DFT results

Q: What does AMSET without the carriers' screening of phonons (r2SCAN's bands fitted to HSE06's, with spin-orbit coupling) give for ordered GeTe0.5Se0.5 (space group R3m) (temperature: 600, bands: hse06, carriers: holes, doping: 19)?
A: The hole drift mobility along the second-best axis at T = 600 K from AMSET is 69 cm2/V·s, the relative contribution of polar optical phonons to hole scattering in the pure crystal at 600 K is 79 %, the polar optical phonon scattering rate of holes in the pure crystal at 600 K is 49.1 per ps, the AMSET-predicted p-type electrical conductivity at a carrier density of 10¹⁹ cm⁻³ and T = 600 K is 93 S/cm and the AMSET-predicted Seebeck coefficient α at nh = 10¹⁹ cm⁻³ and T = 600 K is 320 μV K⁻¹.